DFT results

Task: estimate the DFT (LDA) result for La$_2$MnFeO$_6$ (space group R$\bar{3}$, #148) (uniaxial strain ∥ [0001]: -1%) (remark: not the ground state).
Answer: D(E) averaged from about 0.2 eV below to about 0.2 eV above E$_F$ 0.320 states/eV per atom, near-E$_F$ spin polarization -100 % and maximum site-projected spin moment 3.765 Bohr magnetons

Task: estimate the DFT-PBE result for Co$_2$Cu$_3$ (space group R$\bar{3}$m, #166).
Answer: D(E) averaged from about 0.2 eV below to about 0.2 eV above E$_F$ 0.861 states/eV per atom, near-E$_F$ spin polarization -60.85 % and maximum site-projected spin moment 1.664 Bohr magnetons

Task: estimate the DFT-PBE result for CdPbSe$_2$ (space group P4/mmm, #123).
Answer: D(E) averaged from about 0.2 eV below to about 0.2 eV above E$_F$ 0.168 states/eV per atom

Q: What does DFT-PBEsol give for Ba$_2$CdTeS$_6$ (space group I4/m, #87)?
A: The D(E) averaged from about 0.2 eV below to about 0.2 eV above E$_F$ is 0.182 states/eV per atom.

Task: estimate the revPBE result for WReS2Te2 (space group P-6m2).
Answer: D(E) averaged from about 0.2 eV below to about 0.2 eV above E$_F$ 0.327 states/eV per atom

Task: estimate the DFT (LDA) result for NbYAs2Cl2 (space group P-6m2) (fixed BiNbAs2Cl2 cell).
Answer: D(E) averaged from about 0.2 eV below to about 0.2 eV above E$_F$ 0.741 states/eV per atom

Task: estimate the PW91 result for vacancy-ordered double perovskite Rb2WCl6 (space group Fm-3m).
Answer: D(E) averaged from about 0.2 eV below to about 0.2 eV above E$_F$ 1.180 states/eV per atom

Task: estimate the PBE+D3(BJ) result for WReSe4 (space group Cm) (+1.6% biaxial strain in the (100) plane, other dimensions held).
Answer: D(E) averaged from about 0.2 eV below to about 0.2 eV above E$_F$ 0.422 states/eV per atom, elastic strain energy 5.852 meV atom⁻¹ and mean in-plane stress σ$_∥$ (positive = tensile) 2.785 GPa